Calculated properties

Q: What does SevenNet-l3i5 (machine-learned potential) give for PdAgF4 (P21/c)?
A: The shear modulus (Hill average) is 12.31 GPa, the Young's modulus (Hill average) is 33.23 GPa, the Poisson's ratio (Hill average) is 0.349, the longitudinal speed of sound in a polycrystal is 3.100 km/s, the transverse speed of sound in a polycrystal is 1.491 km/s and the elastic Debye temperature is 204.7 K.

Task: estimate the LDA result for the (110) surface of Sc2NO (C2/c) (9.5 Å film) (remark: doubtful: it includes the strain energy of another functional's geometry).
Answer: surface energy 2.36 J/m2

Task: estimate the PBEsol result for CoPtNi2Si5 (P3m1).
Answer: density of states within about 0.4 eV of the Fermi level 0.384 states/eV per atom

Task: estimate the HSE06 result for a BaRh2In(10-10) slab (P63/mmc) (8.0 Å film).
Answer: work function 2.82 eV

Q: What does DD-r2SCANH give for Ag substituting for Ti in anatase TiO2 (I41/amd) (1 in 10) (remark: doubtful)?
A: The computed widest gap near the Fermi level is 1.911 eV.
In experiments on undoped TiO2 (anatase, I41/amd), the band gap is 3.28 eV (commercial powder, 9 m2/g).

Q: What does HSE06+D3(BJ) give for a lead substitutional on gallium (PbGa) (4-fold site) in digallium triselenide (Ga2Se3) (C2/m) (1 in 12)?
A: The computed widest gap near the Fermi level is 1.806 eV and the computed gap between filled and empty levels is 0.000 eV.
As measured, undoped Ga2Se3 (phase not stated) has a band gap of 1.9 eV.

Task: estimate the HISS result for WNi2 (Immm).
Answer: density of states within about 0.2 eV of the Fermi level 0.367 states/eV per atom and mean Fermi velocity 6.688 10⁵ m/s

Q: What does HSE06 give for Fr2MoOCl5 (I4mm)?
A: The computed band gap is 2.73 eV.

Task: estimate the LDA result for a copper substitutional on nickel (CuNi) in IrRhNi2Al4 (P4/mmm) (1 in 8) (remark: doubtful: it includes the strain energy of another functional's geometry).
Answer: substitution energy 0.86 eV

Q: What does PBEsol give for an AgCo2NiF8(010) slab (Cmmm) (10.2 Å film) (remark: not the ground state)?
A: The largest spin moment on one atom is 2.833 μB.

Q: What does PBEsol give for Ti substituting for Mn (next to 8 Al and 4 Mn) in Mn5Al8 (R3m) (1 in 10)?
A: The density of states within about 0.4 eV of the Fermi level is 0.740 states/eV per atom, the spin polarisation near the Fermi level is -7.77 %, the net spin moment of the cell is 2.547 μB and the largest spin moment on one atom is 1.296 μB.

Q: What does HSEsol give for a VNi2Ga(100) slab (I4/mmm) (7.8 Å film)?
A: The density of states within about 0.2 eV of the Fermi level is 0.542 states/eV per atom.